Y0.762Mg0.238NiSb [F-43m], random alloy | r2SCAN | mixing energy 29.9 meV atom⁻¹ | mixing enthalpy interaction parameter 0.494 eV per shared site | calculated density 6.81 g/cm^3 | volume in excess of the Vegard's law prediction 1.0 %
Cu2Mg0.5Mn0.5SiSe4 [Pmn2_1, no. 31], randomly substituted solid solution | r2SCAN | mixing energy 0.2 meV atom⁻¹ | mixing enthalpy interaction parameter 0.006 eV per shared site | net spin magnetic moment per atom 0.00 μB per atom | calculated density 4.86 g/cm^3 | volume in excess of the Vegard's law prediction 0.0 %